Simulation summary

## α-cristobalite SiO2(101) slab with single (Q3) silanols at a coverage of 4.9 nm⁻², intact adsorbed BuNH2, coverage 0.61 per nm²
r2SCAN on r2SCAN+rVV10 geometries results
adsorption-induced vacuum level shift ΔE_vac (relative to the surface without adsorbate): -0.41 eV

## clean (0001) face of Al2O3 in the alpha phase, reacted SiH2Cl2 (split into SiH2 (on O) and 2 × Cl (on Al)), coverage 0.73 per nm²
r2SCAN on r2SCAN+rVV10 geometries results
remark: other products may be lower
adsorption-induced vacuum level shift ΔE_vac (relative to the surface without adsorbate): 1.41 eV